1. GaAs (No. 216), Te_As at the As core of the 30° Shockley partial dislocation, Burgers vector 1/6⟨112⟩, line along ⟨110⟩, glide plane (111), core structure: glide set, with its core atoms paired along the line, one defect per 16.0 Å of line: r²SCAN nearest-neighbor distance of Te in bulk, q = +1 2.68 Å, Löwdin atomic charge on Te in the bulk (q = +1) 0.30 e
2. gaseous Mo(N(CH3)2)4, 10 Pa mixed with 100 Pa of N$_{2}$: unimolecular rate theory on PBE0-D3(BJ) (remark: the same calculation in ωB97M-V missed its lab check on main-group rates) log10(k$_{max}$ / s⁻¹) for total one-step unimolecular decomposition at 100 °C, with k$_{max}$ an upper bound -4.0, log10(k$_{max}$ / s⁻¹) for total one-step unimolecular decomposition at 200 °C, with k$_{max}$ an upper bound 0.7, log10(k$_{max}$ / s⁻¹) for total one-step unimolecular decomposition at 300 °C, with k$_{max}$ an upper bound 4.1, log10(k$_{max}$ / s⁻¹) for total one-step unimolecular decomposition at 400 °C, with k$_{max}$ an upper bound 6.2, temperature for an upper-limit total one-step unimolecular decomposition rate of 0.01 s⁻¹ 135 °C
3. ZnInGaO4 (R3m), interstitial H: DD-RSH-CAM distance between H and its nearest neighbor O in the +1 charge state 0.95 Å
4. gaseous TeCl(OMe), name: chloro(methoxo)tellurium: PBE0-D3(BJ)//ωB97X-D3(BJ) (remark: not checked against measurements) VIE 8.47 eV, IP_ad 8.25 eV, vertical electron affinity 0.51 eV, electron affinity (adiabatic) 1.99 eV, VDE of the anion 3.18 eV
5. dissociation of adsorbed AlH(CH$_{3}$) into adsorbed Al(CH$_{3}$) and H on the Al/Sc-terminated Al$_{3}$Sc(111) surface: optB88-vdW//rev-vdW-DF2 (remark: the same calculation in rev-vdW-DF2 missed its lab check; no saddle was found on the path) proposed-path barrier height above the adsorbed initial state 0.42 eV
6. bcc Mo(110)/7-atomic-layer hcp Ti(0001)/bcc Mo(110) sandwich, bottom → top, 15:14:15 surface cells, ε$_{max}$ = 0.9%, close-packed rows ∥: LAK + Landauer transport (remark: the same calculation in r2SCAN missed its lab check on sharp joins of pure metals; an idealized interface) RA 4.15 fΩ m², mean electron reflection probability 82.0 %, Landauer G/A 0.1977 ×10¹⁵ S/m²
7. one manganese atom on an unsupported 1H-MoSe$_{2}$ monolayer with a pair of selenium vacancies stacked directly above one another in the two faces, landing site, 79 atoms in the sheet supercell: HSE06+rVV10 on r²SCAN+rVV10 geometries highest occupied molecular orbital (HOMO) energy with respect to the vacuum on the atom's side of the sheet -5.48 eV, absolute LUMO level on the vacuum scale, atom side -3.92 eV
8. wurtzite AlN (P63mc), Sb on Al's site, charge -2, no free-carrier scattering, 1e20 defects/cm³, 300 K, relaxation-time approximation: r²SCAN + T-matrix and Boltzmann transport (remark: this method missed its lab check on dopants that give free carriers; the defect's scattering is probably a little low) frequency below which phonons carry 50% of the heat 5.8 THz, mean free path below which phonons carry 50% of the heat 40 nm
9. V_O with NH added, near the amorphous HfO$_{2}$/amorphous InGaZn$_{4}$O$_{7}$ interface, 0.6 Å from interface 1 on the amorphous InGaZn$_{4}$O$_{7}$ side: TASK (remark: one site in one model; shallow levels aren't counted; the passivant doesn't stay bonded at the defect; includes a wider rearrangement of the stack) stable charge state at the VBM of amorphous InGaZn$_{4}$O$_{7}$ 4 e, q(E$_{F}$ = E$_{CBM}$), a-InGaZn$_{4}$O$_{7}$ 0.00 e
10. elementary step SiHCl* + * → SiH* + Cl* on NiSi$_{2}$(111) with Si termination: optB88-vdW//rev-vdW-DF2 (remark: the same calculation in rev-vdW-DF2 missed its lab check) reaction barrier measured from the adsorbed reactant 0.31 eV
11. Pca2_1 HfO$_{2}$ (110) slab in vacuum (8 cation layers), polar axis ∥ c, biaxial strain ε = +1.5%, uncapped: r²SCAN+rVV10 (remark: not checked against measurements) average metal–oxygen bond distance for surface O bonded to 2 cations 2.00 Å, mean Bader charge of 2-coordinate oxygen at the surface -1.26 e, average metal–oxygen bond distance for surface O bonded to 3 cations 2.12 Å, mean Bader charge of 3-coordinate oxygen at the surface -1.31 e
12. Pca21-phase HfO$_{2}$ doped with 6.25% La and 6.25% Al (cation-site basis) and containing 3.12% compensating O vacancies (O-site basis), no applied stress, random alloy modelled by one Hf$_{28}$La$_{2}$Al$_{2}$O$_{62}$ SQS, single-domain, axis convention: 1 the longest axis, 3 parallel to P on the fluorite-referenced branch: r²SCAN (remark: not checked against measurements; the polar phase is strongly distorted) stiffness tensor element c$_{11}$ 274 GPa, stiffness tensor element c$_{22}$ 356 GPa, stiffness tensor element c$_{33}$ 363 GPa, stiffness tensor element c$_{23}$ 121 GPa, stiffness tensor element c$_{13}$ 83 GPa, stiffness tensor element c$_{12}$ 104 GPa